uncovered (111) face of copper, surface Cu atom (bonded to 9 Cu, and to C of the adsorbate; level with the adsorbate-free surface's top heavy atom; one of 3 alike) beside reacted W(CO)6 (split into C5O5W (on Cu) and CO (on Cu)), coverage 1.14 per nm² | PBEsol ΔSCF on r²SCAN+rVV10 geometries (remark: its lab check passed, but had no case like this; other products may be lower) | core-level Cu 2p3/2 binding energy (from the Fermi level, calibrated to one measured line): 933.01 eV | core-level Cu 2p3/2 binding-energy shift (relative to the substrate's own line): 0.20 eV